## InGaZnO<sub>4</sub> (amorphous, quench rate = 3 K/ps), O atom (bonded to 2 In and 1 Ga; to 2 In, 1 Ga and 1 Zn without the defect; 2.92 Å from the defect) at an O vacancy (charge 0; the missing O was bonded to 3 In; nearest metals In at 1.7 Å, In at 2.1 Å, In at 2.4 Å, Ga at 2.9 Å and Ga at 3.5 Å)
HSE06 on r2SCAN geometries results
remark: such values missed their lab check; a learned potential made the glass
C_Q(¹⁷O): 3.59 MHz